Simulation summary

Compound	Method	Remark	Work of interfacial separation [J m-2]
Pm-3m CoAl(110)/Pmn2<sub>1</sub> Te<sub>2</sub>SO<sub>7</sub>(110), fit 2	r2SCAN+rVV10	this method failed a lab check: work of separation	1.59